{"compound": "Ag₅Ni₂", "space_group": "#12", "method": "PBEsol", "incompressibility [GPa]": 139}